First-principles data

formula & system & functional & remark & Arrhenius activation energy for desorption of the gaseous product at 250 °C [eV] & decadic logarithm of the rate constant for release of the gaseous product from the surface in s⁻¹ at 250 °C \\
\hline
amorphous SiO2 with 4.1 OH/nm² & reaction O-H* + Hf(OtBu)4 → O-Hf(OtBu)3* + tBuOH (Hf(OtBu)4 = tetrakis(tert-butoxo)hafnium) at a full inhibitor layer of acetic acid (bound by AcOH + OH* → C2H3O2* + H2O; 3.4 per nm²), less one molecule per cell,, 1.45 nm² cell, gas at 10 Pa & transition-state theory on rev-vdW-DF2//r2SCAN+rVV10 & not checked against measurements; one patch of a glass that a learned potential made; the separated products may be too high; the slab has a lower form; with estimated vibrations & 0.39 & 11.7 \\